First-principles data

Q: What does TM give for Pb3 Se2 Sn1 Te2 in Cm?
A: The calculated electronic band gap is 0.51 eV.

Q: What does B3PW91 give for Al3 Ga1 Mg2 Te8 in C2?
A: The calculated electronic band gap is 2.84 eV.

Task: estimate the DFT (r2SCAN) result for V4Ni2Pd in Cmmm.
Answer: calculated electronic band gap 0.00 eV

Q: What does hybrid DFT (HSE06) give for the (100) face of Ca1 Cl1 In1 O2 in C2/m (10.8 Å thick film)?
A: The calculated electronic band gap is 3.33 eV.

Q: What does hybrid DFT (HSE06) give for the (001) face of Ca1 Ru4 Sn6 in I4̄2m (9.8 Å thick film)?
A: The calculated electronic band gap is 0.00 eV.

Task: estimate the DFT (r2SCAN) result for Ag6 Ge1 Si1 Te8 in Pm.
Answer: calculated electronic band gap 0.00 eV

Q: What does HSE12s+SOC give for a nanosheet of Br6 Ca2 Hg1 in C2/m (3L)?
A: The calculated electronic band gap is 3.22 eV.

Task: estimate the hybrid DFT (HSE06) result for the (100) surface of TlHF2 in I4/mcm (14.6 Å film).
Answer: calculated electronic band gap 4.93 eV

Q: What does HSE12s give for Mo8 Ta1 in I4/mmm?
A: The calculated electronic band gap is 0.00 eV.

Q: What does HSE12s give for a (010) film of InAuZrTe3 (about 8 Å thick (on the ordered crystal's own axes), with Hg for the outermost In)?
A: The calculated electronic band gap is 0.00 eV.

Task: estimate the DFT (r2SCAN) result for Ti3MoAl2 in P-3m1.
Answer: calculated electronic band gap 0.00 eV

Q: What does HSE03+SOC give for Al2 Ni1 Ta1 in P4/mmm?
A: The calculated electronic band gap is 0.00 eV.

Task: estimate the DFT (r2SCAN) result for S2 Sc3 Se1 in Immm.
Answer: calculated electronic band gap 0.00 eV

Q: What does HISS give for the (001) face of Mo2 V1 in I4/mmm (13.8 Å thick film)?
A: The calculated electronic band gap is 0.00 eV.

Task: estimate the hybrid DFT (HSE06) result for the (100) face of Ag1 I2 Tl1 in I4/mcm (8.2 Å thick film).
Answer: calculated electronic band gap 2.53 eV

Q: What does hybrid DFT (HSE06) give for K2CuBrCl6 in I4/mmm?
A: The calculated electronic band gap is 1.48 eV.

Task: estimate the DFT (PBEsol) result for the (112̄0) face of Al4 Cu1 Ni2 in R3̄m (10.1 Å thick film).
Answer: calculated electronic band gap 0.00 eV

Q: What does OFR2 give for In4 Pd3 in C2/m?
A: The calculated electronic band gap is 0.00 eV.

Q: What does DFT-LDA give for Ba2 Ir2 O9 Sr2 in P3̄m1?
A: The calculated electronic band gap is 0.00 eV.

Task: estimate the OFR2 result for BaPdP in I41md.
Answer: calculated electronic band gap 0.00 eV

Q: What does rev-vdW-DF2 give for As1 Be1 Li1 in P6₃mc?
A: The calculated electronic band gap is 1.42 eV.

Task: estimate the DFT (r2SCAN) result for Al2 Cr1 Mn1 in P4mm.
Answer: calculated electronic band gap 0.00 eV

Task: estimate the r2SCAN+rVV10 result for Sc4Ru2ZnGa in R-3m.
Answer: calculated electronic band gap 0.00 eV

Q: What does GAM give for the (0001) surface of Rh3Ga2Al2 in R-3m (6.7 Å film)?
A: The calculated electronic band gap is 0.00 eV.

Q: What does hybrid DFT (HSE06) give for Ir1 Mn3 in Pm3̄m?
A: The calculated electronic band gap is 0.00 eV.
Experimentally, Ir1 Mn3 (L12 (AuCu3 type), Pm-3m) has a band gap of 0 eV (metallic, no gap).

Task: estimate the hybrid DFT (HSE06) result for As3 Br1 Ca2 O12 Pb3 in P6₃/m.
Answer: calculated electronic band gap 4.58 eV

Task: estimate the DFT (r2SCAN) result for Ba6 Bi2 Ga1 in P6̄2m.
Answer: calculated electronic band gap 0.00 eV

Task: estimate the DFT (r2SCAN) result for the (101) face of Ni3 Pt2 in I4/mmm (5.3 Å thick film).
Answer: calculated electronic band gap 0.00 eV

Task: estimate the DFT (PBEsol) result for a slab cut parallel to the (110) plane of Rh1 W1 (around 8 Å thick, {100} surface in the parent cubic setting).
Answer: calculated electronic band gap 0.00 eV

Task: estimate the r2SCAN+D3(BJ) result for the (100) face of Pd5 Si1 Zn2 in Pbam (10.7 Å thick film).
Answer: calculated electronic band gap 0.00 eV

Task: estimate the hybrid DFT (HSE06) result for the (112̄0) face of Cd4 S3 Sn1 Te2 in R3m (4.1 Å thick film).
Answer: calculated electronic band gap 2.75 eV

Q: What does hybrid DFT (HSE06) give for the (101) face of ordered Ta₀.₁Nb₀.₉ in P4/mmm (12.8 Å thick film)?
A: The calculated electronic band gap is 0.00 eV.